{"compound": "tetragonal RuNb2B2", "space_group": "P4/mbm", "method": "DFT (r2SCAN)", "bulk modulus B0 [GPa]": 283}
{"compound": "tetragonal Al2GaNi3", "space_group": "P4/mmm", "method": "DFT (r2SCAN)", "partial DOS of Ni 3d states at EF per eV and Ni atom": 0.48, "partial DOS of Ga 4s states at EF per eV and Ga atom": 0.048, "partial DOS of Ga 4p states at EF per eV and Ga atom": 0.25, "partial DOS of Al 3p states at EF per eV and Al atom": 0.23}
{"compound": "hexagonal BiPd2Sb", "space_group": "P-6m2", "method": "DFT (r2SCAN)", "perceptual lightness L*": 86, "CIE a*": 0.00, "CIE b*": 8, "chroma C*": 8}
{"compound": "orthorhombic In2O3 (indium oxide)", "space_group": "Pbcn", "method": "r2SCAN shifted to the HSE06 gap", "computed absorption threshold measured from the band-gap energy [eV]": 0.50, "absorption threshold for vertical transitions at α = 10 μm⁻¹ [eV]": 3.65, "optical absorption coefficient for vertical transitions at a wavelength of 589 nm [per μm]": 0.00, "maximum theoretical PV efficiency for a 0.5-micrometer-thick absorber (direct absorption only) [%]": 5.2}